Calculated properties

[r²SCAN+rVV10] Ga15 Ge4 Mo1 Sb8 Te4(12̄0) slab (P1, No. 1) (remark: may be polar): surface formation energy = 0.7 J m-2
[r²SCAN+rVV10] Al1 Ta3(110) slab (Cmcm, No. 63): surface formation energy = 2.6 J m-2